First-principles data

According to SevenNet-l3i5 (machine-learned potential), Sc2In3YN6 (space group P3m1) has a C<sub>44</sub> of 78.21 GPa, a ν<sub>VRH</sub> of 0.285, a v<sub>L</sub> (polycrystal) of 6.673 km s⁻¹, a transverse sound velocity v<sub>t</sub> of the polycrystalline aggregate of 3.659 km s⁻¹ and a θ<sub>D</sub> from the mean sound velocity of 518.6 K.
At the SevenNet-0 (machine-learned potential) level, CuNi7Sn8 (space group P-3m1) shows a C<sub>44</sub> of 36.49 GPa, a ν<sub>VRH</sub> of 0.386, a v<sub>L</sub> (polycrystal) of 4.043 km s⁻¹, a transverse sound velocity v<sub>t</sub> of the polycrystalline aggregate of 1.740 km s⁻¹ and a θ<sub>D</sub> from the mean sound velocity of 224.8 K.
At the r²SCAN level, Sc<sub>2</sub>GeS<sub>4</sub> (space group Fd-3m, #227) shows a C<sub>44</sub> of 7.16 GPa, a ν<sub>VRH</sub> of 0.430, a v<sub>L</sub> (polycrystal) of 4.949 km s⁻¹, a transverse sound velocity v<sub>t</sub> of the polycrystalline aggregate of 1.729 km s⁻¹ and a θ<sub>D</sub> from the mean sound velocity of 207.2 K.
At the PBEsol level, Ti<sub>6</sub>Sc<sub>2</sub>N (space group P-3m1, #164) shows a C<sub>44</sub> of 56.52 GPa, a ν<sub>VRH</sub> of 0.297, a v<sub>L</sub> (polycrystal) of 6.210 km s⁻¹, a transverse sound velocity v<sub>t</sub> of the polycrystalline aggregate of 3.334 km s⁻¹ and a θ<sub>D</sub> from the mean sound velocity of 434.1 K.
According to optB88-vdW, TaAs (space group Fm-3m, #225) has a C<sub>44</sub> of 15.69 GPa and a ν<sub>VRH</sub> of 0.360.
According to PET-OMat-S (machine-learned potential), Mn<sub>2</sub>NiZnC (space group P4/mmm, #123) has a C<sub>44</sub> of 60.72 GPa, a ν<sub>VRH</sub> of 0.288, a v<sub>L</sub> (polycrystal) of 5.972 km s⁻¹, a transverse sound velocity v<sub>t</sub> of the polycrystalline aggregate of 3.259 km s⁻¹ and a θ<sub>D</sub> from the mean sound velocity of 485.8 K.
According to SevenNet-l3i5 (machine-learned potential), Nb<sub>2</sub>Mo<sub>5</sub> (space group I4/mmm, #139) has a C<sub>44</sub> of 28.54 GPa, a ν<sub>VRH</sub> of 0.421, a v<sub>L</sub> (polycrystal) of 5.305 km s⁻¹, a transverse sound velocity v<sub>t</sub> of the polycrystalline aggregate of 1.958 km s⁻¹ and a θ<sub>D</sub> from the mean sound velocity of 259.8 K.
According to SevenNet-l3i5 (machine-learned potential), Sr<sub>4</sub>PbO<sub>5</sub> (space group I4/mmm, #139) has a C<sub>44</sub> of 43.66 GPa, a ν<sub>VRH</sub> of 0.250, a v<sub>L</sub> (polycrystal) of 4.927 km s⁻¹, a transverse sound velocity v<sub>t</sub> of the polycrystalline aggregate of 2.844 km s⁻¹ and a θ<sub>D</sub> from the mean sound velocity of 360.3 K.
According to SevenNet-l3i5 (machine-learned potential), Mg<sub>6</sub>S<sub>2</sub>SeTe<sub>3</sub> (space group P3m1, #156) has a C<sub>44</sub> of 14.44 GPa, a ν<sub>VRH</sub> of 0.319, a v<sub>L</sub> (polycrystal) of 4.380 km s⁻¹, a transverse sound velocity v<sub>t</sub> of the polycrystalline aggregate of 2.257 km s⁻¹ and a θ<sub>D</sub> from the mean sound velocity of 244.5 K.
According to MACE-MPA-0 (machine-learned potential), Zn<sub>3</sub>Bi<sub>2</sub> (space group P-3m1, #164) has a C<sub>44</sub> of 15.33 GPa, a ν<sub>VRH</sub> of 0.375, a v<sub>L</sub> (polycrystal) of 2.683 km s⁻¹, a transverse sound velocity v<sub>t</sub> of the polycrystalline aggregate of 1.200 km s⁻¹ and a θ<sub>D</sub> from the mean sound velocity of 138.2 K.
According to PBEsol, GdTlS<sub>2</sub> (space group R-3m, #166) has a C<sub>44</sub> of 30.11 GPa, a largest single-site spin moment (m<sub>max</sub>) of 6.772 μ_B, a ν<sub>VRH</sub> of 0.265, a v<sub>L</sub> (polycrystal) of 3.537 km s⁻¹, a transverse sound velocity v<sub>t</sub> of the polycrystalline aggregate of 2.000 km s⁻¹ and a θ<sub>D</sub> from the mean sound velocity of 224.9 K.
At the PBEsol level, In4GeSb2Se (space group I-42m) shows a C<sub>44</sub> of 26.04 GPa, a ν<sub>VRH</sub> of 0.304, a v<sub>L</sub> (polycrystal) of 3.563 km s⁻¹, a transverse sound velocity v<sub>t</sub> of the polycrystalline aggregate of 1.892 km s⁻¹ and a θ<sub>D</sub> from the mean sound velocity of 198.3 K.